formula, space group, case, functional, electron affinity (EA) [eV]
PbHgS2, R3m, "(11-20) surface, 6.1 Å film", HSE06@PBE, 3.8